Simulation summary

1. TaRhSr$_{4}$O$_{8}$ in Cmmm: DFT-r2SCAN Sr-projected mean phonon frequency 133 cm⁻¹, Rh-projected mean phonon frequency 268 cm⁻¹, Ta-projected mean phonon frequency 192 cm⁻¹, O-projected mean phonon frequency 400 cm⁻¹
2. FeOF in Pmn2$_{1}$: r2SCAN+U Fe-projected mean phonon frequency 257 cm⁻¹, O-projected mean phonon frequency 466 cm⁻¹, F-projected mean phonon frequency 273 cm⁻¹